Compound & Symmetry & Case & Functional & Remark & Result \\
\hline
tetragonal O4 Si1 Zr1 & #141 & Pt(i) defect & r2SCAN & - & distance from the Pt atom to its nearest neighbour, O (charge +4) 1.99 Å; distance from the Pt atom to its nearest neighbour, O (charge +3) 1.99 Å; distance from the Pt atom to its nearest neighbour, O (charge +2) 1.98 Å; distance from the Pt atom to its nearest neighbour, O (charge +1) 2.01 Å; distance from the Pt atom to its nearest neighbour, O (charge 0) 2.01 Å; distance from the Pt atom to its nearest neighbour, Si (charge -2) 2.21 Å \\
amorphous In-Zn oxide (In:Zn = 1:1) & - & 13 O atoms (those within 4 Å of the defect) at an O vacancy (charge +2; the missing O was bonded to 3 In and 1 Zn; nearest metals Zn at 1.8 Å, In at 2.5 Å, In at 2.7 Å, In at 2.7 Å and Zn at 3.0 Å) & r2SCAN & not checked against measurements; a learned potential made the glass; includes a lasting rearrangement of the glass; without the cell's charged background, about 0.2 eV higher per unit of positive charge & mean initial-state O 1s binding-energy shift (relative to the same atoms without the defect) -0.08 eV \\
MoCl4 adsorbed on the Mo(110) surface precovered with 10.7 × 10^14 NH/cm² & - & 1.12 nm² cell & rev-vdW-DF2 & this method missed its lab check on clean surfaces; an adsorbed state may be short-lived & adsorption energy (negative if bound) -3.13 eV \\
amorphous In-Ga oxide (In:Ga = 1:2) & - & Ga atom (bonded to 4 O; 3.42 Å from the defect) at an O vacancy (charge +2; the missing O was bonded to 2 In and 1 Ga; nearest metals Ga at 2.0 Å, In at 2.1 Å, In at 2.5 Å, In at 3.0 Å and In at 3.2 Å) & r2SCAN & such values missed their lab check; a learned potential made the glass; the sign means little, as η is near 1 & quadrupole coupling C_Q of ⁷¹Ga 14.9 MHz; field-gradient asymmetry η 0.98 \\
CH2CHNCH2/Ni2Al3(10-11) (Al-terminated) & - & - & detailed balance with unit sticking on RPBE//rev-vdW-DF2 & the same calculation in rev-vdW-DF2 missed its lab check on binding energies & log10 of the desorption rate constant in s⁻¹ (200 °C) -5.2; log10 of the desorption rate constant in s⁻¹ (300 °C) -1.1; log10 of the desorption rate constant in s⁻¹ (400 °C) 1.8 \\
diamond cubic Si & Fd-3m & N on Si's site next to S on Si's site, net spin 0 μB at charge +1 and 1 μB at charge 0 & HSE06 & depends on the cell's size; such barriers missed their lab check, and real ones can be far lower & classical capture barrier from the configuration-coordinate curves (electron capture at charge +1) 0.07 eV; Marcus capture barrier (electron capture at charge +1) 0.04 eV \\
rhombohedral Bi2Se3 & - & Sn(Bi) defect & DD-RSH-CAM & a further charge may be stable; this method missed its lab check & highest stable charge 1 e; lowest stable charge -1 e \\
amorphous HfOF2 & - & reaction Hf* + 4 F* + 2 SiI4(g) → Hf vacancy + HfF2I2(g) + 2 SiFI3(g) at a top Hf atom (originally bonded to 6 F), 1.39 nm² cell & r2SCAN+rVV10 & this method missed its lab check on which materials etch; one site of one small amorphous model & overall reaction energy per atom removed 2.45 eV \\
the transition state of the gas-phase ligand exchange RuOF4 + Zn(C2H5)2 → RuO(C2H5)F3 + Zn(C2H5)F & - & singlet path & ωB97X-V & - & magnitude of the imaginary frequency 124 cm-1; total Hirshfeld charge on the first reactant's atoms -0.01 e \\
cubic C1 Si1 & #216 & Ga_Si substitutional defect at a 30° Shockley partial with C core, Burgers vector 1/6⟨112⟩, line along ⟨110⟩, glide plane (111), core structure: glide set, with its core atoms paired along the line, one defect per 12.3 Å of line & r2SCAN & not checked against measurements & transition level above the bulk valence band (0/-1, at the core) 0.59 eV; transition level above the bulk valence band (0/-1, in the bulk) 0.17 eV \\
BCl3 adsorbed on bare amorphous Al2O3 & - & coverage 0.90 per nm², reacted: split into BCl2 (on Al and O) and Cl (on Al), 1 B-Cl bond opened & r2SCAN+rVV10 & not checked against measurements; one small patch, and a learned potential made the glass; other products may be lower & reactive adsorption energy from the gas (negative if exothermic) -3.24 eV \\
amorphous In-Ga-Zn oxide (In:Ga:Zn = 1:4:1) & - & O atom (neighbours Ga at 1.84 Å (which has 4 O), Ga at 1.87 Å (4 O), Ga at 1.88 Å (4 O); 2.55 Å from the defect) at an O vacancy (charge 0; the missing O was bonded to 3 Ga; nearest metals Ga at 1.4 Å, Ga at 1.7 Å, Ga at 2.4 Å, Ga at 3.5 Å and In at 3.6 Å) & LAK with a full core hole on r2SCAN geometries & such values missed their lab check; a learned potential made the glass & shift of the onset of the O K-edge absorption (relative to the same atom without the defect) -0.40 eV; shift of the centroid of the O K-edge absorption (relative to the same atom without the defect) -0.34 eV \\
wurtzite ZnO & - & Ir(Zn) defect, net spin 1 μB at charge +2 and 2 μB at charge +1 & HISS + one-dimensional multiphonon theory with HSE06 coupling & the carrier changes its orbital on the way; from an extrapolated curve; depends on where the coupling is taken; such values missed their lab check badly, and real capture can be far faster & direct multiphonon capture cross-section at 300 K (hole capture at charge +1) 1.7e-18 cm² \\
amorphous In-Ga-Zn-O (In:Ga:Zn = 5:1:3) & - & nearest metal to an H on metal at an O vacancy holding two H (charge 0) & HSE06 on r2SCAN geometries & such values missed their lab check, which had only other elements; a learned potential made the glass; some sites include a lasting rearrangement of the glass & size of the quadrupole coupling C_Q of ¹¹⁵In (mean over 8 sites where that is In) 272 MHz; size of the quadrupole coupling C_Q of ¹¹⁵In (lowest of 8 sites where that is In) 165 MHz; size of the quadrupole coupling C_Q of ¹¹⁵In (highest of 8 sites where that is In) 462 MHz; scatter (1σ) of the size of the quadrupole coupling C_Q of ¹¹⁵In (over 8 sites where that is In) 105 MHz; size of the quadrupole coupling C_Q of ¹¹⁵In (mean over the 4 sites where it's bonded to 4 O and 1 H) 215 MHz; size of the quadrupole coupling C_Q of ¹¹⁵In (mean over the 3 sites where it's bonded to 5 O and 1 H) 285 MHz \\
MgO & Fm-3m & Fe migration by the interstitial mechanism, path: the lowest for long-range travel, charge 0 & r2SCAN & a rival form or path lies close; the supercell may bias an open shell's anisotropy; not checked against measurements & slope of the migration barrier with tensile biaxial strain in the (001) plane (minimum over orientations) -36 meV/%; slope of the migration barrier with tensile biaxial strain in the (001) plane (maximum over orientations) 41 meV/%; slope of the migration barrier with tensile strain under uniaxial stress along [110] (minimum over orientations) -40 meV/%; slope of the migration barrier with tensile strain under uniaxial stress along [110] (maximum over orientations) 26 meV/% \\
amorphous HfO2 surface with 6.7 OH groups per nm² & - & band of the bend of OH bonded to two Hf (the highest in wavenumber of 3 such; one mode per cell) at the reacting site before the step O-H* + SiMe3(NMe2) → O-SiMe3* + HNMe2, 1.2 nm² cell & PBEsol & such values missed their lab check in r2SCAN+rVV10; one small patch, and a learned potential made the glass & harmonic wavenumber 927 cm-1 \\
non-polar orthorhombic (Pbcn) HfO2 with La on 6.25% of the cation sites, compensating vacancies on 1.56% of the O sites and uncompensated vacancies on 1.56% of the O sites & - & stress-free, one quasi-random Hf30La2O62 cell & PBEsol & not checked against measurements & shortest edge of the pseudocubic cell 4.956 Å; middle edge of the pseudocubic cell 5.209 Å; longest edge of the pseudocubic cell 5.681 Å \\
InGaZnO4:B (R3m, 11.1% substitution on the Zn site, [B] = 1.4×10²¹ cm⁻³) & - & crystal with Ga and Zn in separate layers, periodic array of neutral dopants, at the undoped r2SCAN lattice, site symmetry m, no spin-orbit coupling & HSE06 on r2SCAN geometries & this method missed its lab check; another form is close in energy, and other methods may prefer it & optical effective mass along c (undoped host with as many electrons in rigid bands) 0.534 m_e; optical effective mass perpendicular to c (undoped host with as many electrons in rigid bands) 0.424 m_e \\
bare C54-TiSi2(001) & - & Ti atom (bonded to 4 N, and to 2 Si of the surface) of intact adsorbed Ti(NMe2)4, coverage 0.64 per nm² & PBEsol ΔSCF on r2SCAN+rVV10 geometries & its lab check passed, but had no case like this; the thin slab distorts; the surface is metastable, as it has a lower form; partly dissociated, with a bond stretched by over 18%; less sure for a transition metal in a compound & core-level Ti 2p3/2 binding-energy shift (relative to the substrate's own line) 1.58 eV \\
amorphous In-Ga-Zn-O (In:Ga:Zn = 3:1:1) & - & In atom (with a share of the trapped electrons; neighbours O at 2.08, 2.14, 2.23 and 2.28 Å; nearest metal In at 2.76 Å; 2.11 Å from the defect) at an O vacancy with one H 3.6 Å away (charge -1; as H on metal; the missing O was bonded to 2 In and 1 Zn; the metals nearest to the vacant site are In at 1.6 Å, In at 2.1 Å, In at 2.2 Å, Zn at 2.6 Å and Zn at 3.1 Å) & HSE06 on r2SCAN geometries & such values missed their lab check, which had only other elements; a learned potential made the glass; it may ionize in a larger cell; metals trap two of the electrons, and in HSE06 such forms are almost never as stable as charge +1 & quadrupole coupling C_Q of ¹¹⁵In -260 MHz; field-gradient asymmetry η 0.06 \\
H loss from adsorbed cyclopentadienyl to give cyclo[CCHCHCHCH]* and H* on Si-terminated Mo5Si3(110) & - & - & harmonic transition-state theory on optB88-vdW//rev-vdW-DF2 & the same calculation in rev-vdW-DF2 missed its lab check on barriers & log10 of the forward rate constant in s⁻¹ (200 °C) 6.2; log10 of the forward rate constant in s⁻¹ (300 °C) 7.4; log10 of the forward rate constant in s⁻¹ (400 °C) 8.3; log10 of the backward rate constant in s⁻¹ (300 °C, per site at unit coverages) 3.7 \\
BPSG dielectric containing three boron and two phosphorus atoms per 14 silicon atoms (represented by Si28B6P4O75) & - & reaction B-O + CH3OH → B-OCH3 + H-O of one molecule with one B-O bond, at one 1.36 Å bond picked as typical, with the attacked B bonded to 3 O, and the leaving O to 1 B and 1 Si at an angle of 124° to the bond & rev-vdW-DF2 on r2SCAN+rVV10 geometries & not checked against measurements; the glass is a bond-switching model & energy of the molecule beside the bond before it reacts (relative to the free gas and the empty glass) -0.59 eV \\
organosilicate glass (SiCOH) with CH2 as a quarter of its bridges (modelled as Si32C16O48H32) & - & reaction Si-C + HBr → Si-Br + H-C of one molecule with one Si-C bond, mean over 3 typical bonds & rev-vdW-DF2 on r2SCAN+rVV10 geometries & barely checked against measurements; the glass is a bond-switching model; probably about 0.2 eV too low, to judge by coupled cluster on molecules & transition-state energy (relative to the free gas and the empty glass) 1.51 eV; activation barrier (from the molecule's lowest state beside the bond) 1.77 eV \\
reaction RuCp2* → Ru(cyclo[CCHCHCHCH])(Cp)* + H* on Ru(10-15) precovered with 8.9 O per nm² & - & 1.69 nm² cell & r2SCAN+rVV10//rev-vdW-DF2 & the same calculation in rev-vdW-DF2 missed its lab check on clean surfaces' barriers; the layer rearranges into a higher form than its reference, and a lower one may exist; an adsorbate's ring lies on the surface, and has nearly left its metal; the layer has a lower arrangement that the search missed; the search may have missed a lower arrangement of the layer & activation barrier from the adsorbed reactant 0.89 eV \\
hydroxylated α-cristobalite SiO2(101) surface (4.9 ≡Si–OH per nm²) with HCl added at 2.5 per nm² & - & one impact of a neutral 25 eV Ar atom, incident along the normal, on a line that passes 1.64 Å from O 0.3 Å below the top and 1.97 Å from H at the top, slab at 0 K & r2SCAN & not checked against measurements; a longer run might end differently; one trajectory, not a mean & lasting energy change (of the relaxed slab and whatever left it, at rest, over the untouched slab and the free projectile) 1.09 eV \\
monolayer of WSe2 & - & one impact of a neutral 25 eV Ar atom, incident along the normal, on a line that passes 0.51 Å from Se at the top and 1.48 Å from W 1.7 Å below the top, slab at 0 K, depths below the host's highest atom, negative above it & r2SCAN molecular dynamics & one trajectory, not a mean & kinetic energy of the slab (at 1.2 fs) 0.00 eV; kinetic energy of the slab (at 7.1 fs) 0.00 eV; kinetic energy of the slab (at 13 fs) 0.00 eV; kinetic energy of the slab (at 19.3 fs) 0.18 eV; kinetic energy of the slab (at 27.1 fs) 4.74 eV; kinetic energy of the slab (at 28.8 fs) 7.03 eV \\
cubic B1 N1 & #216 & Cr(B) defect, net spin 4 μB at charge -1 and 5 μB at charge -2 & r2SCAN & this method missed its lab check & transition level above valence band (-1/-2) 4.99 eV; transition level below conduction band (-1/-2) 0.01 eV \\
monoclinic ZrO2 & P21/c & N on O's site next to Si on Zr's site, in its lowest form at each charge & HSE06 & the supercell may bias an open shell's anisotropy; its two charges lie on unlike sites or axes; a charge isn't stable at this strain; not checked against measurements & transition level above the valence band top at a hydrostatic volume change of -1.5% (+2/-1) 2.290 eV; transition level above the valence band top at +2% biaxial strain in the (001) plane (+2/-1) 2.309 eV; transition level above the valence band top at +1% strain under uniaxial stress along [100] (+2/-1) 2.260 eV \\
the aqueous oxidation of the Si-H bond of Si(SiH3)2(OH)-H (a cluster model of silicon) by H2O2 & - & 3 further explicit waters, etchant at 1 mol/L, multistep oxidation & LC-ωPBE-D3(BJ)/SMD//B3LYP-D4 & this method missed its lab check; in ωB97M-V/SMD it lies below a neighboring minimum, so is no barrier from that side & Gibbs energy of the first transition state relative to the separated reactants (Si-O forms and H transfer, 25 °C) 72.4 kJ/mol \\
gas-phase abstraction by CH3 from Hf(N(CH3)2)4, giving Hf(CH3NCH2)(N(CH3)2)3 + CH4 & - & - & PBE0-D3(BJ)//ωB97X-D3(BJ) & the same calculation in ωB97M-V missed its lab check on transition metals' reaction enthalpies & reaction enthalpy at 298 K -67.1 kJ/mol \\
gas-phase CuI + (CH3)3CNH2 ⟶ Cu((CH3)3CNH) + HI & - & - & collision-limit rate theory on ωB97M-V//ωB97X-D3(BJ) & this method missed its lab check on rates; no saddle was found, and the real rate may be far lower; the pair may be trapped as a complex & log10 of an upper bound on the reaction probability per collision (100 °C, high-pressure limit) -25.6; log10 of an upper bound on the reaction probability per collision (200 °C, high-pressure limit) -20.3; log10 of an upper bound on the reaction probability per collision (300 °C, high-pressure limit) -16.8; log10 of an upper bound on the reaction probability per collision (400 °C, high-pressure limit) -14.3 \\
the reaction Hf(MeCp)2(NH2)* → Hf(MeCp)(NH2)* + (MeCp)* on Hf/N-terminated HfN(100) & - & - & rev-vdW-DF2 & this method missed its lab check; only an estimate, as no saddle converged & activation barrier from the adsorbed reactant 0.26 eV \\